Computed values

stibnite Sb2S3 in Pnma, orthorhombic; r2SCAN+rVV10; highest zone-center phonon frequency with LO-TO splitting 345 cm⁻¹
B1 PbTe; RPBE; highest zone-center phonon frequency with LO-TO splitting 105 cm⁻¹; wavenumber of the LO mode at the zone centre 105 cm⁻¹ [experimental value: zone-centre LO phonon 114 cm⁻¹ (temperature-independent, neutron scattering and tunneling)]
cubic SrCl2; r2SCAN+rVV10; highest zone-center phonon frequency with LO-TO splitting 233 cm⁻¹; wavenumber of the LO mode at the zone centre 233 cm⁻¹ [experimental value: zone-centre LO phonon 243 cm⁻¹ (fluorite)]
WMnO4 in P2/c, monoclinic; r2SCAN+D3 (remark: D3 may have made this false; with HSE06's ε∞); highest zone-center phonon frequency with LO-TO splitting 881 cm⁻¹
Nb6K4O17 in Pna21, orthorhombic; r²SCAN; highest zone-center phonon frequency with LO-TO splitting 937 cm⁻¹
Be in P63/mmc, hexagonal; HSEsol (remark: the same as without the splitting, since it has no polar mode); highest zone-center phonon frequency with LO-TO splitting 717 cm⁻¹
rock-salt NaF in Fm-3m; BLYP; highest zone-center phonon frequency with LO-TO splitting 388 cm⁻¹; wavenumber of the LO mode at the zone centre 388 cm⁻¹ [experimental value: zone-centre LO phonon 422 cm⁻¹ (single crystal)]
stannite SnCoCu2S4; r2SCAN+rVV10 (remark: with PBEsol+U's ε∞); highest zone-center phonon frequency with LO-TO splitting 351 cm⁻¹
pretulite (ScPO4); HSEsol; highest zone-center phonon frequency with LO-TO splitting 1240 cm⁻¹
SbSeI in Pnma; r2SCAN+D3; highest zone-center phonon frequency with LO-TO splitting 224 cm⁻¹
perovskite TiYO3 in Pnma, orthorhombic; vdW-DF3-opt2 (remark: the same as without the splitting, since it is a metal in vdW-DF3-opt2); highest zone-center phonon frequency with LO-TO splitting 536 cm⁻¹
GaP; r2SCANh; highest zone-center phonon frequency with LO-TO splitting 403 cm⁻¹; wavenumber of the LO mode at the zone centre 403 cm⁻¹ [experimental value: zone-centre LO phonon 403 cm⁻¹ (zincblende, Raman)]
chalcopyrite GaAgS2; r2SCAN+rVV10; highest zone-center phonon frequency with LO-TO splitting 395 cm⁻¹
monoclinic Ga2S3 in Cc; PBE; highest zone-center phonon frequency with LO-TO splitting 409 cm⁻¹ [experimental value: Ga2S3 (γ, F-43m): zone-centre LO phonon 10.8 THz (298 K, infrared reflectivity)]
rock salt CaS in Fm-3m, cubic; PBE; highest zone-center phonon frequency with LO-TO splitting 335 cm⁻¹; wavenumber of the LO mode at the zone centre 335 cm⁻¹ [experimental value: zone-centre LO phonon 342 cm⁻¹]
Mo2Bi2O9 in P21/c, monoclinic; r²SCAN; highest zone-center phonon frequency with LO-TO splitting 925 cm⁻¹